Simulation summary

formula, symmetry, system, functional, remark, result
ordered GeS0.2Se0.8, "I4/m, tetragonal", -, r2SCAN meta-GGA, -, average volume per atom 22 Å³/atom
γ''-NbNi3, I4/mmm, +2% uniaxial strain along [001], r2SCAN meta-GGA, -, DOS within ~0.2 eV of EF 0.398 states/eV per atom; mean magnitude of the group velocity on the Fermi surface 4.194 10⁵ m/s; elastic strain energy 3.091 meV/atom; tension-positive uniaxial stress 4.312 GPa
Rb3ErV2O8, P-3m1, -, r2SCAN meta-GGA, not the ground state, magnetic moment 0.2 μ_B/atom
B7N3P3As, "Imm2, orthorhombic", at 8 GPa, HSE06 hybrid DFT, -, calculated Eg (direct) 1.043 eV
Kr (krypton), "R-3m, rhombohedral", at 8 GPa, DFT-LDA, doubtful: it includes the strain energy of another functional's geometry, enthalpy difference with respect to fcc -0.040 meV/atom
Sn2PtS3Se3, "P3m1, trigonal", at 3 GPa, HSE06+D3, -, unit-cell edge length a 3.662 Å; unit-cell parameter c 16.39 Å; calculated density 6.678 g/cc; mean nearest-neighbour (NN) spacing 2.533 Å; minimum first-shell coordination distance d_min of Pt 2.406 Å; maximum first-shell Pt–neighbour separation r_max 2.468 Å
Ti2Ni4ZnAl, P-3m1, -1.2% uniaxial strain along [1-100], PET-OMat-S (machine-learned potential), -, average volume per atom 13 Å³/atom
MgHg2S3, Cc, -, MS2, -, calculated VBM–CBM gap 1.0 eV
CoCu, "P-3m1, trigonal", -, MVS, -, calculated VBM–CBM gap 0.0 eV
Li3AsSSe3, "Cc, monoclinic", -, r2SCAN meta-GGA, -, DOS within ~0.4 eV of EF 0.383 states/eV per atom; total energy minus that of the Cm configuration in which 50% of pairs are unlike 135.6 meV/atom
TaCu2, "Immm, orthorhombic", -, r2SCAN meta-GGA, -, mean magnitude of the group velocity on the Fermi surface 5.638 10⁵ m/s
SrCaO2, R-3m, -, r2SCAN meta-GGA, -, average volume per atom 16 Å³/atom